First-principles data

Calculations on the removal of one surface atom as SiF2(g) on Si(100)-(2×1), with one Cl on each dimer atom, after replacing 1.7 Cl per nm² by F (1.18 nm² cell) with HSE06//r²SCAN+rVV10 (remark: not checked against measurements; an upper bound) yield an E_removal (easiest site found, any ligands from the surface) of 4.87 eV.
With RPBE//r²SCAN+rVV10, we obtain for the removal of one surface atom as CuH(g) on H/Cu(111) with 13.7 H atoms nm⁻² adsorbed on the originally clean surface (0.66 nm² cell) (remark: not checked against measurements; an upper bound) an E_removal (easiest site found, any ligands from the surface) of 3.04 eV.